compound, space group, theory, B/G, longitudinal speed of sound [km/s], transverse speed of sound [km/s], Debye velocity [km/s], Debye temperature θD [K], minimum lattice thermal conductivity [W/m-K]
MgMnIn4S8, R3m, DFT (r2SCAN), 2.73, 5.08, 2.52, 2.83, 299, 0.71